Al3As2N (Cmc21, No. 36) by LDA (remark: doubtful) → me* 0.32 mₑ